Calculated properties

Compound  Space group  System  Method  Remark  Result
TaRhNiZn  I-4m2  (100) surface, 3.9 Å film  HISS  -  mean density of states in a window of roughly ±0.2 eV centred on E_F 0.367 states/eV per atom
Mg2ZrFeRh4  P4/mmm  -  r2SCAN meta-GGA  -  mean density of states in a window of roughly ±0.4 eV centred on E_F 0.266 states/eV per atom; spin polarisation of the electronic states near the Fermi level 2.46 %; largest atomic spin magnetic moment 3.495 μ_B
Pd6Au5Ag  P2/m  -  EAM (force field)  -  volume 15.8 Å³/atom
Ta3W2C5  Immm  (010)-oriented surface, 6.6 Å film  DFT (PBEsol)  -  surface energy 1.69 J/m^2
MnCuGa  P-6m2  (11-20)-oriented surface, 6.1 Å film  r2SCAN meta-GGA  doubtful: it includes the strain energy of another functional's geometry  surface energy 1.42 J/m^2
Ca2Pt2Sn  C2/m  substitutional Ge impurity at the Sn site (Ge_Sn), 1 in 6  r2SCAN meta-GGA  -  mean density of states in a window of roughly ±0.4 eV centred on E_F 0.422 states/eV per atom
Y2Ir4CuP3  P-4m2  neutral Cu-site vacancy (V_Cu), 40-atom cell  r2SCAN meta-GGA  -  mean density of states in a window of roughly ±0.4 eV centred on E_F 0.296 states/eV per atom
MnNi2Al3  -  (110) film, about 8 Å thick, with In for the outermost Al  DFT (PBEsol)  -  work function Φ 4.26 eV
Mg3La3AuIn2  P-62m  -  PET-OMat-S (machine-learned potential)  -  G_VRH 20.38 GPa; Young's modulus (Voigt–Reuss–Hill average) 53.59 GPa; elastic stiffness coefficient c11 66.37 GPa; elastic stiffness coefficient c12 32.28 GPa; elastic stiffness coefficient c13 42.43 GPa; elastic stiffness coefficient c33 69.03 GPa
Zr2InAl  I4/mmm  -  optB88-vdW  doubtful: it includes the strain energy of another functional's geometry  enthalpy of formation -0.36 eV/atom
strontium indate (SrIn2O4)  Fd-3m  -  MACE-MPA-0 (machine-learned potential)  -  G_VRH 30.89 GPa; Young's modulus (Voigt–Reuss–Hill average) 84.76 GPa; elastic stiffness coefficient c11 129.7 GPa; elastic stiffness coefficient c12 100.8 GPa; elastic stiffness coefficient c44 51.03 GPa; ν_VRH 0.372
NaCrSe2  R3m  (11-20)-oriented surface, 5.6 Å film  r2SCAN+rVV10  -  magnetic moment 0.75 Bohr magnetons per atom
SnGeSe2  P2_1/m  -  r2SCAN+rVV10  -  volume 25.5 Å³/atom
BeHg2PbS4  P-42m  -  optB86b-vdW  -  median optical transition energy 3.813 eV
Pb7HgTe8  Pmmm  -  HSE06 hybrid DFT  -  theoretical largest eigenvalue gap in the neighborhood of the Fermi level 0.424 eV; theoretical energy gap between occupied and unoccupied states 0.424 eV
Cr2Ir  Fd-3m  substitutional Sb impurity at the Cr site (Sb_Cr), 1 in 16  HSE06 hybrid DFT  -  mean density of states in a window of roughly ±0.4 eV centred on E_F 0.516 states/eV per atom